Simulation summary

| compound | space group | method | result |
|---|---|---|---|
| PbTe<sub>4</sub>Zn<sub>3</sub> | No. 186 | PBEsol | energy of formation -0.27 eV/atom |
| ordered Ga<sub>0.5</sub>Al<sub>0.5</sub>N | No. 6 | PBEsol | density 5.848 g/cm³; mean distance to the nearest neighbour 2.051 Å; lattice constant a 5.067 Å; lattice constant b 2.925 Å; lattice constant c 7.168 Å; β of the conventional cell 90.00 ° |